HSE06 hybrid DFT run on 4H-SiC (P63mc), Cu on Si's site, 4H polytype, charge 0, spin 3/2, on the hexagonal site of Si, about C3v symmetry, nucleus: Si with 4 C at 1.86 to 1.90 Å, 3.1 Å from the atom with the most spin, mean of 3 alike finished: spin density integrated over the atom's Voronoi cell = 0.012 electrons, s-orbital spin population in the atom's PAW sphere = -0.001 electrons, integrated d spin density inside the atomic PAW sphere = 0.007 electrons